rev-vdW-DF2//r²SCAN+rVV10 run on bare (110) facet of IrO2, etch step *OH + *OH → *O + H2O(g) (H2O forming from OH and a neighbouring OH; once the site has reacted with 2 HCl), 1.20 nm² slab cell (remark: not checked against measurements; the initial surface may have a lower form) finished: kinetic barrier = 2.50 eV
RPBE//r²SCAN+rVV10 run on otherwise H-terminated diamond (110) surface, reaction C2H4(g) → C2H4* (addition to dangling bonds; one C atom bonds to each site) at two top atoms that face each other across a trough (bare C and bare C), in-plane supercell area 1.07 nm² (remark: not checked against measurements) finished: pre-reaction adsorption energy, negative when bound = 0.20 eV, energy of the product relative to the separated reactants = -2.46 eV
r²SCAN ΔSCF on r²SCAN+rVV10 geometries run on clean m-ZrO2(-111), Si atom (bonded to 2 H and 2 N, and to O of the surface) of intact adsorbed SiH2(NEt2)2, surface coverage 0.75 nm⁻² (remark: its lab check passed, but had no case like this) finished: Si 2p3/2 binding energy (referenced to the vacuum level of the adsorbate-free surface, calibrated to one measured line) = 106.03 eV
harmonic transition-state theory on r²SCAN+rVV10//rev-vdW-DF2 run on the reaction Al(CH3)3* → Al(CH3)2* + CH3* on Al/Ni-terminated NiAl(110) precovered with 3.0 (EtCp) per nm², 1.64 nm² cell (remark: the same calculation in rev-vdW-DF2 missed its lab check on clean surfaces' barriers; it may split as it lands; the saddle has no imaginary mode on a rigid slab; the layer rearranges into a higher form than its reference, and a lower one may exist) finished: base-10 logarithm of the forward reaction rate constant in s⁻¹ at 200 °C = -1.1, base-10 logarithm of the forward reaction rate constant in s⁻¹ at 300 °C = 1.1, base-10 logarithm of the forward reaction rate constant in s⁻¹ at 400 °C = 2.7
r²SCAN with a full core hole run on amorphous In-Ga-Zn-O (In:Ga:Zn = 2:3:1), hydroxyl's O at interstitial H (charge +1) (remark: such values missed their lab check; a learned potential made the glass; some sites aren't minima in HSE06; some sites include a lasting rearrangement of the glass) finished: E_centroid (O K-edge XAS, 528–548 eV, 1 eV broadening, calibrated to expt. ZnO peak, avg. of the 3 sites bonded to 1 In + 2 Ga) = 539.94 eV, site-averaged O K-edge XANES centroid for O coordinated by 1 In + 1 Ga + 1 Zn (4 sites, range 528–548 eV, broadening 1 eV, aligned to the experimental ZnO peak) = 539.41 eV, mean change in the oxygen K-edge X-ray absorption onset energy of the same atom on introducing the defect (34 sites) = 1.93 eV, shift in the O K-edge onset energy relative to the same atom in the defect-free structure, lowest value among 34 sites = 1.22 eV, O K-edge XANES onset shift vs. the same atom without the defect (max of 34 sites) = 2.57 eV, 1σ spread in the O K-edge onset shift across 34 sites = 0.34 eV
r2SCAN run on a-GaZnO (Ga:Zn = 5:1), Ga atom (bonded to 4 O; 2.52 Å from the defect) at an O vacancy holding two H (charge 0; as two H on metals; the missing O was bonded to 3 Ga; nearest metals Ga at 1.7 Å, Ga at 1.9 Å, Ga at 2.3 Å, Ga at 3.3 Å and Ga at 3.4 Å) (remark: such values missed their lab check; a learned potential made the glass) finished: ⁷¹Ga NMR quadrupolar coupling parameter C_Q = -11.9 MHz, asymmetry parameter of the nuclear quadrupole interaction = 0.88
HSE06-D3(BJ)//r²SCAN+rVV10 with a CCSD(T) cluster correction run on amorphous SiO2 with 4.1 F per nm², etch step (*O)SiF3 + HF(g) + HF(g) → *OH + HF(g) + SiF4(g) (HF breaking the last Si-O back bond, with a second HF as the proton's relay; once the site has reacted with 2 HF), at the Si that starts bonded to F at 1.56, F at 1.57, F at 1.57 and O at 1.60 Å, whose 1.60 Å bond breaks, 1.45 nm² cell (remark: not checked against measurements; one patch of a glass that a learned potential made; one site of one small amorphous model; the surface is metastable, as it has a lower form) finished: coadsorption energy E_coads of both reactant molecules (negative = bound) = -0.89 eV, overall reaction energy (isolated reactants to isolated products) = 0.02 eV, final-state energy relative to the separated reactants (products still adsorbed) = -0.46 eV, total desorption energy of the two gaseous products = 0.48 eV
B2GP-PLYP-D3(BJ)//ωB97X-D3(BJ) run on the gas-phase dissociation MnCp(CO)(N2) → Mn(CO)(N2) + Cp (remark: not checked against measurements; a ground state's spin is unsure; spin-contaminated) finished: bond dissociation energy (BDE) at 0 K = 3.41 eV
PBEsol ΔSCF on r²SCAN+rVV10 geometries run on pristine (110) facet of rutile-type SnO2, C atom (in C5H7O2; bonded to O and 2 C; one of 2 alike) of reacted acetylacetone (enol) (split into C5H7O2 (on Sn) and H (on O)), surface coverage 0.78 nm⁻² (remark: its lab check passed, but had no case like this; other products may be lower; less sure, as electrons probably drifted into a level that the hole pulls down) finished: C 1s binding energy (referenced to the vacuum level of the adsorbate-free surface, calibrated to one measured line) = 292.71 eV
r²SCAN+rVV10 run on initially bare NbN(100), after replacing 1.3 N per nm² by 3 Cl each, 0.78 nm² slab cell finished: avg. Bader partial charge, added Cl on 1 Nb = -0.62 e, d_Cl-Nb (avg.), added Cl bound to 1 Nb = 2.380 Å
LAK on r²SCAN geometries run on amorphous In-Zn oxide (In:Zn = 2:1), Zn atom (neighbours O at 1.93, 1.95 and 2.05 Å; H at 1.72 Å; nearest metal Zn at 2.81 Å; 1.72 Å from the defect) at an O vacancy with one H 3.3 Å away (charge 0; as H on metal; the missing O was bonded to 1 In and 2 Zn; the metals nearest to the vacant site are In at 2.0 Å, In at 2.0 Å, In at 2.6 Å, In at 2.7 Å and In at 3.8 Å) (remark: a learned potential made the glass; it may ionize in a larger cell; this form is never the stable one in HSE06) finished: spin-up minus spin-down s-electron count in the atomic PAW sphere = 0.005 electrons, p component of the local spin magnetization in the PAW sphere = 0.011 electrons, d spin density integrated over the atom's PAW sphere = 0.005 electrons
r2SCAN run on amorphous In2O3 (a-In2O3), O atom (bonded to 4 In; 2.81 Å from the defect) at an O vacancy (charge +2; the missing O was bonded to 3 In; nearest metals In at 2.1 Å, In at 2.2 Å, In at 2.5 Å, In at 3.4 Å and In at 3.8 Å) (remark: such values missed their lab check; a learned potential made the glass) finished: ¹⁷O quadrupolar coupling constant C_Q = 2.31 MHz, asymmetry parameter of the nuclear quadrupole interaction = 0.06
ωB97X-D3(BJ) run on activated complex through which HfHI3 and SiH4 exchange ligands in the gas phase to form HfH2I2 and SiH3I, on the singlet potential energy surface finished: breaking Hf–I bond length = 2.85 Å, Mayer bond index of the breaking Hf···I bond = 0.59, breaking Si–H bond length = 1.66 Å, Mayer bond index of the breaking Si···H bond = 0.47, d(Hf–H) of the forming bond = 1.94 Å, Mayer bond order of the incipient Hf···H bond = 0.43
a mean-field microkinetic model on optB88-vdW//rev-vdW-DF2 (worse than guessing on published processes) run on thermal ALD of NiSi on Ni/Si-terminated NiSi(010) (axes b < a < c) from Ni(CH2CHCH2)Cp, then SiH4, then H2, doses: 10 Pa for 2 s then 100 Pa for 10 s then 100 Pa for 10 s, with 5 s purges (remark: this model missed its lab check; growth from the precursor alone may be false; the precursor already loosens a ligand as it lands; the model has no sink for the precursor's carbon, so any that stays limits growth; saturation is unsure, as dense layers rebuild the surface; no growth of NiSi, with solid SiC favoured; that may be false, as this functional puts deposition too far uphill; not yet steady; a gap in growth may be false, as a full layer can jam in the model) finished: net Ni growth per cycle at 200 °C = 0.13 atoms/nm², net Si growth per cycle at 200 °C = 0.26 atoms/nm²
DD-r²SCAN run on cubic yttrium oxide [Ia-3], Sc substitutional on Y (Sc_{Y}), yttrium site having 6 oxygen neighbours, mean distance 2.28 Å, excess of spin-up over spin-down worth 0 μB at charge 0 and 1 μB at charge -1 (remark: such values missed their lab check) finished: vertical photoionization energy for electron emission from charge state -1 = 2.07 eV
rev-vdW-DF2 run on (111) face of bare rhodium, ordered monolayer of the amine C6H7N (R-NH2 → RNH2*, R = phenyl), Γ = 3.22 molecules nm⁻², 1/cell (remark: this kind of calculation missed its lab check; such tilts were far too large) finished: tilt angle of the tails relative to the surface normal = 46 deg
r2SCAN run on amorphous In-Zn oxide (In:Zn = 1:1), 21 O atoms (those within 4 Å of the defect) at an O vacancy with one H 4.1 Å away (charge -1; as H on metal; the missing O was bonded to 2 In and 2 Zn; the metals nearest to the vacant site are Zn at 1.6 Å, In at 1.8 Å, In at 2.5 Å, In at 3.1 Å and Zn at 3.3 Å) (remark: not checked against measurements; a learned potential made the glass; metals trap two of the electrons, and in HSE06 such forms are almost never as stable as charge +1; without the cell's charged background, about 0.2 eV higher per unit of positive charge) finished: average initial-state O 1s BE shift vs. the same atoms in the defect-free cell = -0.04 eV
PBEsol on HSE06 geometries run on α-alumina [R-3c], interstitial Ir atom (Ir_{i}), charge +2, spin 1/2, about Ci symmetry, nucleus: Ir with 6 O at 2.03 to 2.22 Å and 2 Al at 2.29 Å, part of the defect and with the most spin (remark: transition-metal guests' couplings missed their lab check; the orbital term is left out, and may be large; the isotropic part lacks core polarization) finished: anisotropic ¹⁹³Ir hyperfine constant b (A∥ = a + 2b) = 20.1 MHz
RPBE//rev-vdW-DF2 run on surface reaction Ru(acac)3(ads) → Ru(acac)2(ads) + acac(ads) on Ru(10-15) at an initial O coverage of 5.9 nm⁻², 1.69 nm² cell, acac: acetylacetonate (remark: the layer rearranges into a higher form than its reference, and a lower one may exist; the search may have missed a lower arrangement of the layer; the clean surface was searched harder than the layer) finished: transition-state energy relative to that on the clean surface, both referenced to the gas phase = 2.54 eV
HSE06 run on polar orthorhombic hafnium oxide [Pca2_1], C–C complex (C_{O}–C_{O}), charge +1, spin 1/2, on the O site with 4 Hf at a mean 2.18 Å and the O site with 4 Hf at a mean 2.18 Å, about C1 symmetry, nucleus: Hf with 6 O at 1.97 to 2.48 Å and 2 C at 2.27 to 2.29 Å, 2.27 Å from the atom with the most spin (remark: the electron may be partly the host's own) finished: spin-up minus spin-down electron count in the atom's Voronoi cell = 0.099 electrons, integrated p spin density inside the atomic PAW sphere = 0.003 electrons, d-projected spin magnetization within the atom's PAW sphere = 0.087 electrons
transition-state theory with Eckart tunneling on r²SCAN-D4//ωB97X-D3(BJ) run on gas-phase oxidative addition WCp2 + CH3OH → WH(CH3O)Cp2 (remark: the same calculation in ωB97M-V missed its lab check on rates; needs a change of spin, so may be far slower; another path, which needs no crossing of spins, may set the rate; may be far slower at low pressure; strong spin-orbit coupling is left out) finished: log10(k_∞/cm³ molecule⁻¹ s⁻¹) at 100 °C on the singlet surface = -15.9, log10(k_∞/cm³ molecule⁻¹ s⁻¹) at 200 °C on the singlet surface = -15.7, log10(k_∞/cm³ molecule⁻¹ s⁻¹) at 300 °C on the singlet surface = -15.5, log10(k_∞/cm³ molecule⁻¹ s⁻¹) at 400 °C on the singlet surface = -15.3
PBE0-D3(BJ) on r²SCAN+rVV10 geometries run on non-crystalline Y2Si2O7, one Kr atom, at one cell's bottleneck, in a ring of 2 Y, 3 Si and 5 O atoms, centred 1.69 Å from the nearest atom of the undisturbed glass, closest contact Kr to O 2.53 Å (remark: not checked against measurements; a learned potential made the glass; bonds of the glass change) finished: gas permeation barrier, taken as the maximum insertion energy along the easiest path through the glass with respect to the free gas = 3.72 eV, percolation barrier for diffusion through the glass, measured from the deepest site = 2.99 eV
PBE0-D3(BJ)//ωB97X-D3(BJ) run on gaseous MgCp(vinyl), name: (cyclopentadienyl)(vinyl)magnesium (remark: not checked against measurements) finished: IP_vert = 8.59 eV, IP_ad = 8.07 eV
r²SCAN+rVV10 run on BiSbTe3 [P2/m], Cr on Sb's site, an ordered alloy finished: nearest-neighbour Cr–Te distance, charge state 0 = 2.80 Å, Cr dopant offset from the lattice site at q = 0 = 0.24 Å, nearest-neighbour Cr–Te distance, charge state -1 = 2.84 Å, Cr dopant offset from the lattice site at q = -1 = 0.18 Å
PBEsol (partly with r²SCAN force constants) + T-matrix and Boltzmann transport run on 4H-SiC [P63mc], Ni on Si's site, 4H polytype, hexagonal (h) Si site, charge -2, 2 unpaired electrons, no free-carrier scattering, averaged over directions (remark: the same calculation in r2SCAN missed its lab check on dopants that give free carriers; the defect's scattering is probably a little low; leaves out scattering by the defect's spin or reorientation; from a small supercell, whose images affect the defect strongly; the force constants are rough; sensitive to a small gap between the defect's levels) finished: lattice contribution to the thermal conductivity at room temperature with 1 × 10¹⁷ defects per cm³ = 414 W m-1 K-1, lattice thermal conductivity (LTC) with 1 × 10^18 defects/cm^3 at room temperature = 360 W m-1 K-1, κ_ph (T = 300 K, n_def = 1 × 10¹⁹ cm⁻³) = 217 W m-1 K-1, lattice heat conductivity for 1 × 10²⁰ defects per cubic centimetre at room temperature = 72.6 W m-1 K-1
r2SCAN run on amorphous In-Ga-Zn-O (In:Ga:Zn = 1:1:4), Zn atom (bonded to 4 O; 3.41 Å from the defect) at interstitial H (charge +1; as a hydroxyl; nearest metals Zn at 2.4 Å, In at 2.5 Å, Zn at 2.5 Å, In at 2.6 Å and Zn at 2.7 Å) (remark: such values missed their lab check; a learned potential made the glass; includes a lasting rearrangement of the glass) finished: ⁶⁷Zn quadrupole coupling constant (C_Q) = -8.8 MHz, asymmetry parameter of the nuclear quadrupole interaction = 0.81
r²SCAN+rVV10 on rescaled PBEsol geometries run on tungsten (W) [Im-3m], (833) face, stepped surface with (211) terraces, unreconstructed (remark: not checked against measurements) finished: surface energy = 4.3 J m⁻²; vs experiment: W (Im-3m): mean surface energy = 2.8 J/m² (crystal-vapor)
r²SCAN molecular dynamics run on IGZO (InGaZnO4), primary knock-on oxygen atom, layered Ga/Zn-ordered structure (b < a < c), PKA bonded to 3 In and 1 Zn, 182-atom supercell at 0 K, recoil about 3° off [-100], 30° from aiming at a bonded neighbour, passing 1.1 Å from the In atom 1.9 Å ahead (remark: this method missed its lab check in oxides; may be off, as a trajectory didn't conserve energy well; the damage is inferred, as a replacement chain ran right across the periodic cell; may depend on the k-points and the cell's size; from the kinematics of one head-on collision with a free atom) finished: minimum incident H ion energy to transfer the threshold displacement energy (any surviving defect) = 73.5 eV, minimum incident He ion energy to transfer the threshold displacement energy (any surviving defect) = 25.6 eV, minimum incident B ion energy to transfer the threshold displacement energy (any surviving defect) = 17.0 eV, minimum incident F ion energy to transfer the threshold displacement energy (any surviving defect) = 16.5 eV, minimum incident Ar ion energy to transfer the threshold displacement energy (any surviving defect) = 20.1 eV, minimum incident As ion energy to transfer the threshold displacement energy (any surviving defect) = 28.3 eV
r2SCAN run on Pca2₁ HfO2 with Sc on 3.12% and V on 3.12% of the cation sites, stress-free, Hf30ScVO64 SQS supercell, one configuration finished: mean static relative permittivity at constant strain = 24.2, ε_aa(0) at fixed strain, a being the long axis = 21.5, static dielectric constant along b at fixed strain = 26.0, κ along the polar axis c (static, fixed strain) = 25.2
binary-encounter-Bethe (BEB) theory on G0W0 levels//ωB97X-D3(BJ) run on gaseous AsMe2(tBu), name: (tert-butyl)dimethylarsine (remark: not checked against measurements) finished: 10 eV total electron ionisation (EI) cross-section = 0.409 Å², 12 eV total electron ionisation (EI) cross-section = 1.30 Å², 15 eV total electron ionisation (EI) cross-section = 3.68 Å², 20 eV total electron ionisation (EI) cross-section = 9.07 Å², 30 eV total electron ionisation (EI) cross-section = 16.5 Å², 50 eV total electron ionisation (EI) cross-section = 22.1 Å²
rev-vdW-DF2 run on dissociation of adsorbed MoF5 into adsorbed MoF4 and F on Mo/Si-terminated tetragonal MoSi2(110) (remark: it probably has a faster way to split) finished: d_TS(Mo-F), breaking bond = 2.90 Å, magnitude of the imaginary frequency at the transition state in the rigid-slab approximation = 114 cm-1, net adsorbate charge at the transition state from Bader analysis = -1.46 e, ZPVE correction to the forward barrier height = -0.03 eV
PBEsol on HSE06 geometries run on gallium arsenide (GaAs), interstitial Ti atom (Ti_{i}), charge +2, spin 1, about C3v symmetry, nucleus: As with 4 Ga at 2.49 to 2.56 Å and 1 Ti at 2.80 Å, 2.8 Å from the atom with the most spin, mean of 3 alike (remark: the isotropic part lacks core polarization; in a test radical the isotropic part was over 25% off the all-electron value) finished: isotropic hyperfine coupling to arsenic-75 = -6.86 MHz, ⁷⁵As dipolar hyperfine coupling A_dip (A∥ = A_iso + 2A_dip) = 3.78 MHz